Na2CoGaO4 (space group C2/m, monoclinic), +2.4% uniaxial strain along [010], other dimensions held by HSE03 → calculated energy band gap 3.94 eV
Sr2SeCl2 (space group Ibam, orthorhombic) by HSE06@PBE → calculated energy band gap 3.73 eV
cinnabar-type cadmium(II) telluride (space group P3221, trigonal) by r²SCAN+D4 → calculated energy band gap 0.51 eV; vs measured: CdTe (phase not stated): band gap = 1.5 eV (rounded value)
Al3P2As (space group P3m1, trigonal), -1.6% biaxial strain in the (0001) plane by GW (G₀W₀@LDA) → calculated energy band gap 1.66 eV
Y2HfGeO7 (space group Cm), at 10 GPa by r²SCANh → calculated energy band gap 3.86 eV
ordered CoGe0.5Si0.5 (space group P21, monoclinic), +4.5% uniaxial strain along [100] by DFT-PBEsol → calculated energy band gap 0.00 eV
LaYAl2O6 (space group R32, rhombohedral), +1.8% shear strain between [1-100] and [0001] by HSE06@PBE → calculated energy band gap 6.04 eV
RuFe3Si4 (space group R3, rhombohedral), +1% biaxial strain in the (0001) plane by DFT-HSE06 (remark: doubtful: the step to a band edge, which was taken from another method's bands, may not hold here) → calculated energy band gap 1.27 eV